Calculated properties

Formula & Space group & System & Functional & ΔEf [eV] \\
\hline
Ge3C & R3m & neutral C vacancy, 28-atom cell, Ge-rich & MACE-MPA-0 (machine-learned potential) & 0.08 \\
PbAu2P2 & Cmcm, #63 & neutral lead vacancy, 30-atom supercell, referenced to the pure elements & PBE & 0.51 \\